Calculated properties

Y$_{3}$Se$_{2}$S$_{2}$(001) [C2/m, No. 12], d$_{slab}$ = 13.6 Å / DFT (PBEsol) / γ$_{surf}$: 0.51 J m⁻²
CrMoC [P3m1, No. 156], Cr$_{Mo}^{0}$, 27-atom cell, μ$_{i}$ = μ$_{i}$(pure element) / DFT (LDA) (remark: doubtful: it includes the strain energy of another functional's geometry) / defect formation enthalpy ΔH$_{f}$: 0.33 eV
GaAl$_{3}$InP$_{3}$As$_{2}$ [Cm, No. 8] / PET-MAD-S 1.6 (machine-learned potential) / longitudinal wave velocity of the polycrystalline aggregate: 5.751 km/s / transverse acoustic velocity v$_{T}$ in polycrystalline form: 3.275 km/s / Debye temperature Θ$_{D}$ from the average sound velocity: 384.4 K
full-Heusler Co2FeSi, Na substituting for Co, 1 in 16 / DFT (PBEsol) / substitution energy: 3.43 eV